Crystal	Case	Theory	Remark	Result
Ru substituting for Ta in amorphous TaB2	site average	r²SCAN	not checked against measurements; a learned potential made the glass; sites were chosen for an easy hop of the host's atom	binding energy of the solute–V_Ta pair at neighbouring sites (positive = bound) 0.00 eV; migration energy for exchange with a neighbouring Ta vacancy 1.06 eV; vacancy-mechanism activation energy referenced to Ta self-diffusion, ΔEm − Eb with Eb positive for attraction -0.83 eV
Rh substituting for Ta in amorphous Ru37Ta37N26	site average	PBEsol on r2SCAN geometries	not checked against measurements; a learned potential made the glass; only 2 sites gave a value; sites were chosen for an easy hop of the host's atom	binding energy of the solute–V_Ta pair at neighbouring sites (positive = bound) -0.29 eV; migration energy for exchange with a neighbouring Ta vacancy 0.96 eV; vacancy-mechanism activation energy referenced to Ta self-diffusion, ΔEm − Eb with Eb positive for attraction -0.31 eV
W substituting for Ta in amorphous Ta75Si25	site average	r²SCAN	not checked against measurements; a learned potential made the glass; sites were chosen for an easy hop of the host's atom	binding energy of the solute–V_Ta pair at neighbouring sites (positive = bound) -0.12 eV; migration energy for exchange with a neighbouring Ta vacancy 0.99 eV; vacancy-mechanism activation energy referenced to Ta self-diffusion, ΔEm − Eb with Eb positive for attraction 0.63 eV
Ru substituting for Ta in amorphous Ta40W35Si25	site average	PBEsol on r2SCAN geometries	not checked against measurements; a learned potential made the glass; only 2 sites gave a value; sites were chosen for an easy hop of the host's atom	binding energy of the solute–V_Ta pair at neighbouring sites (positive = bound) -0.13 eV; migration energy for exchange with a neighbouring Ta vacancy 1.11 eV; vacancy-mechanism activation energy referenced to Ta self-diffusion, ΔEm − Eb with Eb positive for attraction 0.36 eV
Na on Ta's site in amorphous TaC	mean over sites	PBEsol on r2SCAN geometries	not checked against measurements; a learned potential made the glass; some hops differ from the host atom's; sites were chosen for an easy hop of the host's atom	binding energy of the solute–V_Ta pair at neighbouring sites (positive = bound) 0.35 eV